First-principles data

PBEsol gives the hexagonal CoCu (11-20) surface (P-6m2, hexagonal) (7.4 Å film) (remark: doubtful) a spin polarisation near the Fermi level of -74.25 %.
PBEsol gives the Cu3Au-type MnPt3 (111) surface (4.5 Å film) a spin polarisation near the Fermi level of -0.77 % and a largest spin moment on one atom of 4.400 μB.
r2SCAN predicts that tetragonal GdCuAs2 (P4/nmm, tetragonal) (remark: doubtful) has a spin polarisation near the Fermi level of 1.07 %.
PBEsol gives a (110) slab of CoNiAl2 (about 8 Å thick, with Si for the outermost Al) a spin polarisation near the Fermi level of -16.50 %.